Computed values

Crystal & Space group & System & Theory & Remark & Result \\
\hline
Ti3Ru & Fm-3m & (110) face, 6.6 Å thick & PBEsol+DMFT & - & long-time d-shell moment in the paramagnet (maximum over sites) 0.806 μ_B; largest instantaneous d-electron local moment 1.837 μ_B; ratio of the quasiparticle effective mass to the band mass 1.453 \\
Ti10Ge3Si3 & Amm2 & Ga_Si (site 2 of 2), sublattice concentration 1/6 & PET-OMAD-S (machine-learned potential) & - & substitutional energy 0.96 eV \\
YRh3Cu2 & P6/mmm & Va_Y (q = 0), 36 atoms per supercell & r2SCAN meta-GGA & - & average nearest-neighbor outward relaxation at the defect site -0.049 angstrom; maximum host-atom displacement 0.231 angstrom \\
SrPb2Se3 & Immm & - & HSE06 hybrid DFT & - & V/N 29.9 Å³/atom \\
Pt4CuAl3 & Fmmm & (100) surface, 4.0 Å film & r2SCAN meta-GGA & - & work function φ 4.82 eV \\
Ba3Al2Ge4 & C2/m & (010) surface, 8.7 Å film & HSE06 hybrid DFT & doubtful & calculated smallest direct gap 0.239 eV \\
Hf3Te2 & I4/mmm & Re_Hf (10-fold site), sublattice concentration 1/15 & r2SCAN meta-GGA & doubtful: it includes the strain energy of another functional's geometry & substitutional energy 0.57 eV \\
Hf3ZrS7Te & Pm & S_i (q = 0), 24 atoms per supercell & r²SCAN+D3(BJ) & - & maximum host-atom displacement 1.075 angstrom \\
InAg8Te6 & P1 & pair in the far arrangement & HSE06 hybrid DFT & - & average DOS within approximately ±0.4 eV of the Fermi level 0.279 states/eV per atom \\
ZrPd2Au & I4/mmm & (100) face, 8.1 Å thick & r²SCAN+SOC & - & average DOS within approximately ±0.2 eV of the Fermi level 0.794 states/eV per atom \\
Sc6MgZnO2 & Fm-3m & - & HSE06 hybrid DFT & - & B0 98 GPa \\
Y3Si & Pnma & neutral Si vacancy, 32-atom cell, Y-rich & DFT (PBEsol) & - & formation energy E_f 0.86 eV \\